Computed values

RuCpEt(CO)2 adsorbed on Mo(110), with half a layer of O in threefold hollows (2×1), coverage 0.89 per nm², intact by vdW-DF2 → shortest bond from adsorbate O to surface Mo 2.27 Å